DFT results

| Compound | Symmetry | Case | Functional | Enthalpy of solution of Be [eV] | Enthalpy of dissolution per Be atom at saturation [eV] | Be-induced volume change per dopant atom [Å³] |
|---|---|---|---|---|---|---|
| Ti3C | Immm, no. 71 | Be at infinite dilution | DFT (r2SCAN) | 1.36 | 1.73 | -7.7 |
| IrB2 | Pmmn, no. 59 | Be at infinite dilution | DFT (r2SCAN) | -0.66 | 0.58 | 1.5 |